First-principles data

amorphous InGaZnO₄ with a low mass density of 4.75 g cm⁻³, Zn atom (bonded to 3 O at 1.83 to 2.01 Å), quenched sample no. 2, free of defects; HSE06 on r2SCAN geometries (remark: such values missed their lab check; a learned potential made the glass); quadrupole coupling C_Q of ⁶⁷Zn: 51.8 MHz
Zr₂Ni₁₂P₇ (#174), crystal structure from r2SCAN; r2SCAN + Boltzmann transport with a constant mean free path (remark: not checked against measurements); transverse orbital magnetoresistance Δρ/ρ (averaged over three axes, with field times mean free path at 100 T nm): 2.3 %; transverse orbital magnetoresistance Δρ/ρ (averaged over three axes, with field times mean free path at 1000 T nm): 65 %; longitudinal orbital magnetoresistance Δρ/ρ (averaged over three axes, with field times mean free path at 100 T nm): 0.66 %; longitudinal orbital magnetoresistance Δρ/ρ (averaged over three axes, with field times mean free path at 1000 T nm): 14 %
wurtzite beryllia (#186), beryllium vacancies, charge state -2, free-carrier scattering neglected, defect concentration 1 × 10²⁰ cm⁻³, T = 300 K, RTA; r2SCAN + T-matrix and Boltzmann transport (remark: this method missed its lab check on dopants that give free carriers; the defect's scattering is probably a little low; a lower structure may have been missed; this charge state may not be the stable one); phonon frequency (below which 50% of the heat is carried): 7.1 THz; phonon mean free path (below which 50% of the heat is carried): 65 nm
gas-phase reaction AlH2(NEt2) → AlH + HNEt2; PBE0-D3(BJ) (remark: not checked against measurements); activation enthalpy at 298 K (one step): 264.3 kJ/mol; activation entropy at 298 K and 1 bar (one step): 5 J/(mol K)
substitutional C at the Si site 1.9 Å below the Co/Si-terminated CoSi₂(110) surface; rev-vdW-DF2 (remark: this method missed its lab check on pure metals); substitution energy (C taken from gaseous CH4 minus 2 H2, Si returned to solid Si): 3.30 eV; segregation energy (from the like site 3.8 Å deep, negative if this site is favored): -0.41 eV
Si dangling bond back-bonded to three C atoms near the interface of SiO₂ on the polar faces of 4H-SiC (model 3), Si-face (0001) 4H-SiC under study at interface 1 with SiO₂, defect depth 0.7 Å in the 4H-SiC; HSE06 (remark: one site in one model; this method failed its lab check); transition level above valence band of amorphous SiO2 (0/-1): 5.35 eV; transition level below conduction band of amorphous SiO2 (0/-1): 2.12 eV
bare monoclinic HfO2(001), C atom (in C5H7O2; bonded to H and 2 C) of reacted acetylacetone (enol) (split into C5H7O2 (on Hf) and H (on O)), coverage 0.95 per nm²; PBEsol ΔSCF on r2SCAN+rVV10 geometries (remark: not checked against measurements; the surface is metastable, as it has a lower form; other products may be lower); core-level C 1s binding-energy shift (relative to C bonded to H and 2 C in gaseous Hacac): 0.33 eV
wurtzite gallium(III) nitride, Cu_Ga, charge -1, spin 1/2, about Cs symmetry, nucleus: Ga with 4 N at 1.92 to 1.97 Å, 3.14 Å from the atom with the most spin; HSE06; quadrupole coupling eQVzz/h of ⁶⁹Ga: -9.31 MHz; field-gradient asymmetry η: 0.89; net spin on the atom (in its Voronoi cell): 0.002 electrons; net s spin on the atom (in its PAW sphere): -0.001 electrons; net p spin on the atom (in its PAW sphere): -0.001 electrons; net d spin on the atom (in its PAW sphere): 0.002 electrons
loss of one H atom from adsorbed SiHF to the surface, forming SiF* and H*, on Si-terminated WSi₂(112) in the tetragonal phase; RPBE//rev-vdW-DF2 (remark: the surface itself rearranges; the barrier may be too low, as DFT didn't follow the whole path); activation barrier from the adsorbed reactant: 0.69 eV
the gas-phase dissociation VF5⁻ → VF4⁻ + F; ωB97M-V//ωB97X-D3(BJ) (remark: not checked against measurements; far from the other functionals); dissociation energy at 0 K: 3.67 eV
neutral Rb atom interacting with a neutral Pd atom in vacuum, lowest electronic state found, head-on collision, vs. center-of-mass energy; scalar-relativistic r2SCAN (remark: not checked against measurements); distance of closest approach (at 1 eV): 1.921 Å; distance of closest approach (at 3 eV): 1.808 Å; distance of closest approach (at 10 eV): 1.616 Å; distance of closest approach (at 30 eV): 1.397 Å; distance of closest approach (at 100 eV): 1.136 Å; distance of closest approach (at 300 eV): 0.908 Å
gas-phase EI fragmentation AlCl(OSiH₃) + e⁻ → [Al(OSiH₃)]⁺ + Cl + 2e⁻; r2SCAN-D4//ωB97X-D3(BJ) (remark: not checked against measurements); thermochemical threshold energy at 0 K: 11.96 eV
gaseous Ru(EtCp)Me(CO)2⁻, doublet, anion of: dicarbonyl(ethylcyclopentadienyl)(methyl)ruthenium; ωB97X-D3(BJ); shortest Ru-C distance (center to ligand): 1.808 Å; longest Ru-C distance (center to ligand): 2.383 Å; smallest C-Ru-C angle: 85 degrees; largest C-Ru-C angle: 93 degrees; smallest C-Ru-EtCp angle: 121 degrees; largest C-Ru-EtCp angle: 132 degrees
a-InGaZnO (In:Ga:Zn = 1:1:2), O atom (bonded to 1 In and 2 Ga; 2.93 Å from the defect) at an O vacancy (charge +2; the missing O was bonded to 1 Ga and 2 Zn; nearest metals Zn at 2.4 Å, Zn at 2.5 Å, Ga at 3.0 Å, Zn at 3.6 Å and Zn at 3.6 Å); r2SCAN (remark: not checked against measurements; a learned potential made the glass; without the cell's charged background, about 0.2 eV higher per unit of positive charge; with the core hole its sign may differ); initial-state O 1s binding-energy shift (relative to its element's mean in the defect-free film): 0.36 eV; initial-state O 1s binding-energy shift (relative to the same atom without the defect): 0.36 eV
gas-phase dissociative ionization e⁻ + Rh(Me-amd)(cod) → Rh(Me-amd)⁺ + cod + 2 e⁻, Me-amd: N,N'-dimethylacetamidinato, cod: 1,5-cyclooctadiene; B2GP-PLYP-D3(BJ)//ωB97X-D3(BJ) (remark: not checked against measurements); thermochemical threshold energy at 0 K: 10.51 eV
gas-phase dissociation SnH(vinyl)⁻ → Sn(vinyl) + H⁻; ωB97M-V//ωB97X-D3(BJ) (remark: not checked against measurements); dissociation energy at 0 K: 2.92 eV